First-principles data

[DFT-HSE06] La₂OSe₂ (Cmc2₁, No. 36), (100) surface plane, 6.2 Å thick layer: E_surf = 0.79 J/m^2
[DFT-PBEsol] Pb₅S₂Se₃ (C2/m, No. 12), In(Pb) (next to 6 Se), 1/15 substitution (remark: doubtful): total magnetic moment per cell = 0.324 μB, maximum spin magnetic moment on a single atom = 0.076 μB
[DFT-HSE06] GaAl3BAs5 (R3m): calculated direct gap Eg,dir = 0.837 eV
[DFT-r2SCAN] Mn₅B₂Ge (Fmmm, No. 69), neutral B(Ge), 32-site supercell: near-Fermi-level density of states (DOS, window half-width ≈ 0.4 eV) = 0.500 states/eV per atom, spin polarisation of the electronic states near the Fermi level = 29.51 %, total magnetic moment per cell = 38.13 μB, maximum spin magnetic moment on a single atom = 2.614 μB
[r2SCAN+SOC] W₄Ir₅Zn (P4/mmm, No. 123), (110) surface plane, 7.8 Å thick layer: E_vac − EF = 4.92 eV
[DFT-HSE06] Y₄CS₃ (I4/mmm, No. 139), (100) surface plane, 13.4 Å thick layer: E_vac − EF = 2.20 eV
[PET-OMat-S+D3(BJ) (machine-learned potential)] Ga₂SeS (Imm2, No. 44), atomically thin sheet, 2-layer: cleaving energy = 0.28 J/m^2
[r2SCAN+rVV10] h-boron nitride, atomically thin sheet, 5-layer: VBM depth below vacuum = 6.09 eV